Crystal & Space group & experiment & Theory & Remark & Result \\
\hline
Li5Fe3O8 (lithium iron oxide) & C2/m, No. 12 & - & r2SCAN+U & - & volume 8.7 Å3/atom \\
Hf2Al4C5 & R-3m & - & r2SCAN & - & volume 11.8 Å3/atom \\
Li2GeIrO6 & R3, No. 146 & - & r2SCAN & the magnetic order is undecided & max. atomic moment 1.06 μB; magnetisation μ0M 0.00 T \\
Cs2PdI6 & Fm-3m & - & HSE06 & - & computed band-gap energy 0.71 eV \\
Fe3Sn2Sb (iron tin antimonide) & P6/mmm, No. 191 & - & PBE & - & max. atomic moment 2.23 μB; magnetisation μ0M 0.00 T; abs(P(EF)) 0.0 %; magnetic energy difference ΔE = E_other − EFM (lowest-energy other order) -2 meV per magnetic atom \\
RbTaSe3 (rubidium tantalum selenide) & P63mc, No. 186 & - & r2SCAN+rVV10 & - & net magnetic moment μ 0.00 Bohr magnetons per atom \\
Cs3Mo2Br9 (cesium molybdenum bromide) & R3m, No. 160 & - & r2SCAN+rVV10 & - & net magnetic moment μ 0.00 Bohr magnetons per atom \\
Fe5Se6 & Pmm2 & - & HSE06 & - & computed band-gap energy 1.05 eV \\
CsSnCl3 & R3m & - & G0W0 from r2SCAN, before the exciton & - & computed QP gap Eg (G₀W₀, no e–h interaction) 2.47 eV \\
MgMnSe2 (magnesium manganese selenide) & Pna21, No. 33 & - & r2SCAN+rVV10 & - & maximal altermagnetic spin-splitting energy 0.05 eV; average altermagnetic spin splitting 0.008 eV; stabilization energy of the best altermagnetic state over the best non-altermagnetic state 15.4 meV per magnetic atom \\
strontium metatantalate & Pnma, No. 62 & band gap 4.4 eV (orthorhombic) & r2SCAN & - & computed min. direct gap 3.82 eV \\
Ba3Bi3CrO3 & P63/mmc & - & r2SCAN & - & density ρ 7.12 g/cc; crystal binding energy relative to isolated atoms 4.39 eV atom⁻¹; electronic DOS g(EF) 0.25 per eV per atom \\
CsScSn2S6 & P63/mcm & - & PBE & - & volume 31.6 Å3/atom \\
BaZn2Ge2 (barium zinc germanide) & I4/mmm, No. 139 & - & PBE & - & E_form -0.40 eV atom⁻¹ \\
CaPbTi2O6 (calcium lead titanium oxide) & P4mm, No. 99 & - & r2SCAN & - & G 46 GPa; tensile modulus 117 GPa \\
NaCaRh2In2 & P21/m & - & r2SCAN & - & G 20 GPa; tensile modulus 55 GPa \\